the Al vacancy on Al-terminated D022 Al3V(001) (ideal cut, lowest-energy termination) was studied in RPBE (remark: the same calculation in r2SCAN missed its lab check on pure metals' adatoms; this ideal face wouldn't be stable in equilibrium), where its migration barrier equals 0.34 eV.

Manganese hopping between interstitial positions in beta-gallium oxide [C2/m] (path: the lowest for long-range travel along one line, charge +3) was studied in HSE (remark: not checked against measurements), where its migration barrier equals 0.57 eV.

Copper hopping between interstitial positions in monoclinic zirconia (path: the lowest for long-range travel within one plane, charge +1) was studied in GGA-PBEsol (remark: not checked against measurements), where its migration barrier equals 1.73 eV, its migration volume (positive if pressure raises the barrier) equals 6.6 Å³, its slope of the migration barrier with tensile biaxial strain in the (001) plane equals -100 meV/% and its slope of the migration barrier with tensile strain under uniaxial stress along [100] equals -26 meV/%.

Hf migration by the vacancy mechanism in alpha-Al2O3 [R-3c] (path: the lowest for long-range travel within one plane, on Al's site, paired with a vacancy of Al, charge -2) was studied in r²SCAN (remark: not checked against measurements), where its migration barrier equals 2.54 eV, its migration volume (positive if pressure raises the barrier) equals 4.6 Å³, its slope of the migration barrier with tensile biaxial strain in the (001) plane equals -228 meV/%, its slope of the migration barrier with tensile strain under uniaxial stress along [100] (minimum over orientations) equals -172 meV/% and its slope of the migration barrier with tensile strain under uniaxial stress along [100] (maximum over orientations) equals 9 meV/%.

Within RPBE on r2SCAN geometries, Mo migration by the vacancy mechanism in RuTi [Pm-3m] (on Ru's site, paired with a vacancy of Ru) (remark: not checked against measurements; an upper bound; activation energies built on it missed their lab check) is found to have a migration barrier (in all three dimensions) of 3.94 eV and a top of the highest hop in which the guest moves (above the lowest guest-vacancy pair) of 3.65 eV.

Within RPBE, Cu self-adatom on fcc Cu(111) (unreconstructed surface, larger 150-site supercell) (remark: the same calculation in r2SCAN missed its lab check) is found to have a migration barrier of 0.05 eV.

Boron hopping between interstitial positions in bixbyite indium oxide (path: the lowest for long-range travel, charge +3) was studied in HSE (remark: not checked against measurements), where its migration barrier equals 1.89 eV.

Vacancy-assisted diffusion of substitutional iron on gallium sites in α-gallium nitride (path: the lowest for long-range travel within one plane, charge -3) was studied in r²SCAN (remark: not checked against measurements), where its migration barrier equals 2.05 eV.